Computed values

* NiRb₂F₆ (space group P3̄m1, no. 164): r2SCAN ρ 4.15 g cm⁻³, energy relative to the most stable decomposition products 16 meV atom⁻¹, cohesive energy 3.75 eV per atom
* full-Heusler InHfRh₂: r2SCAN V/N 16.6 Å3/atom